| Compound | Case | Method | Bader charge of the reacting Ru atom at the transition state [e] | Bader charge of the reacting C atom at the transition state [e] | Bader charge of the reacting H atom at the transition state [e] |
|---|---|---|---|---|---|
| clean (0001) facet of Ru | reaction Ru(EtCp)2 → C14H17Ru* + H* (by C-H scission; Ru(EtCp)2 = bis(ethylcyclopentadienyl)ruthenium) at a full inhibitor layer of (3-aminopropyl)triethoxysilane (bound by APTES → SiC9H22NO3* + ½ H2; 1.3 per nm²), less one molecule per cell,, 1.57 nm² surface unit cell | r2SCAN+rVV10 | 0.10 | -0.27 | -0.03 |